orthorhombic tungsten molybdenum silicide W₂MoSi₆ (C222, orthorhombic), Mo-site Ta (Ta_Mo), 1 in 4 by PET-MAD-S 1.6 (machine-learned potential) => substitution energy E_sub 0.10 eV
monoclinic ordered Ge₀.₅Si₄.₅C (Cm, monoclinic), Si-site Al (Al_Si) (site 4 of 9), 1 in 18 by DFT (r2SCAN) => substitution energy E_sub 0.33 eV
GdYPt2Bi2 (R3m), Sr substituting for Y, 1 in 4 by MACE-MPA-0 (machine-learned potential) => substitution energy E_sub 1.03 eV
MgCdTe2 (P-4m2), I substituting for Te, 1 in 16 by DFT-PBEsol => substitution energy E_sub 0.86 eV
monoclinic ordered Sn₀.₁Ge₀.₆Si₀.₃ (Cm, monoclinic), Si-site As (As_Si) (site 1 of 3), 1 in 9 by DFT (LDA) (remark: doubtful: it includes the strain energy of another functional's geometry) => substitution energy E_sub 0.58 eV
InAl2As3 (P3m1), Mg substituting for Al (site 1 of 2), under -1% of biaxial strain in the (0001) plane ({111} on the underlying cubic axes), 1 in 8 by PET-OMat-S+D3(BJ) (machine-learned potential) => substitution energy E_sub 0.40 eV
monoclinic Sr₃Ba₃P₄O₁₆ (C2/m, monoclinic), O-site F (F_O) (site 1 of 6), 1 in 16 by DFT (LDA) (remark: doubtful: it includes the strain energy of another functional's geometry) => substitution energy E_sub 2.60 eV
monoclinic AlGaB₂N₄ (Cm, monoclinic), Ga-site Mg (Mg_Ga), 1 in 4 by DFT (r2SCAN) (remark: doubtful: it includes the strain energy of another functional's geometry) => substitution energy E_sub 1.41 eV
Heusler FeCo₂Si, Fe-site Mn (Mn_Fe), 1 in 8 by DFT-PBEsol => substitution energy E_sub -0.36 eV
triclinic Si₂CGe (P1, triclinic), Ge-site As (As_Ge) (site 3 of 3), 1 in 6 by DFT-PBEsol => substitution energy E_sub 0.05 eV
orthorhombic CrB (chromium monoboride) (Cmcm, orthorhombic), Cr-site W (W_Cr), 1 in 12 by DFT (r2SCAN) => substitution energy E_sub 0.31 eV
GaAl5As6 (Pmm2), P substituting for As (site 1 of 4), 1 in 12 by rSCAN (remark: doubtful: it includes the strain energy of another functional's geometry) => substitution energy E_sub -0.18 eV
orthorhombic ordered Ge₀.₂₅Si₀.₇₅O₂ (Immm, orthorhombic), Si-site Ag (Ag_Si) (site 2 of 2), 1 in 9 by DFT-PBE (remark: doubtful) => substitution energy E_sub 10.06 eV
trigonal WHfCN (P3m1, trigonal), C-site B (B_C), 1 in 9 by r2SCAN+SOC (remark: doubtful: it includes the strain energy of another functional's geometry) => substitution energy E_sub 1.11 eV
cubic Ru (ruthenium) (Fm3̄m, cubic), substitutional Co atom (Co_Ru), 1 in 27 by MACE-MPA-0 (machine-learned potential) => substitution energy E_sub 0.36 eV
MgPtHgSi (P63mc), Zn substituting for Hg, 1 in 8 by DFT (LDA) (remark: doubtful: it includes the strain energy of another functional's geometry) => substitution energy E_sub -0.06 eV
RbCsPtI6 (F-43m), Ca substituting for Rb, 1 in 4 by PET-MAD-S 1.6 (machine-learned potential) => substitution energy E_sub -0.88 eV
cubic strontium titanate (Pm3̄m, cubic), O-site F (F_O), 1 in 24 by r2SCAN+D3(BJ)-ATM (remark: doubtful) => substitution energy E_sub -0.45 eV
cubic copper silver iodide Cu₃AgI₄ (P4̄3m, cubic), Ag-site Cd (Cd_Ag), 1 in 4 by PET-OMat-S+D3(BJ) (machine-learned potential) => substitution energy E_sub 0.53 eV
orthorhombic Al₃PAs₂ (Imm2, orthorhombic), P-site Te (Te_P), 1 in 5 by DFT-PBE (remark: doubtful: it includes the strain energy of another functional's geometry) => substitution energy E_sub 1.59 eV
TaNb2C3 (P-3m1), W substituting for Nb, 1 in 8 by DFT-PBE => substitution energy E_sub 1.60 eV
orthorhombic Ta₂O₅ (tantalum pentoxide) (Cmmm, orthorhombic), O-site P (P_O) (site 1 of 3), 1 in 20 by SevenNet-l3i5 (machine-learned potential) => substitution energy E_sub 6.74 eV
tetragonal strontium ruthenium tin oxide Sr₂RuSnO₆ (I4/m, tetragonal), Ru-site Ga (Ga_Ru), 1 in 4 by DFT-PBE (remark: doubtful: it includes the strain energy of another functional's geometry) => substitution energy E_sub -2.63 eV
HfTa3C4 (Pm-3m), N substituting for C (next to 2 Hf and 4 Ta), 1 in 16 by PET-MAD-S 1.6 (machine-learned potential) => substitution energy E_sub -1.28 eV